Calculated properties

| Crystal | Symmetry | System | Method | Result |
|---|---|---|---|---|
| cubic BaZrO3 | Pm-3m | +2.4% biaxial strain in the (110) plane, other dimensions held | PBE | mean distance to the closest neighbouring atom 2.316 Å; shortest Ba–X distance (X in the first shell) 2.992 Å; longest Ba bond length in the first coordination shell 3.064 Å |
| rhombohedral AlInO3 | R3c, rhombohedral | - | MACE-MPA-0 (machine-learned potential) | B_0 167 GPa |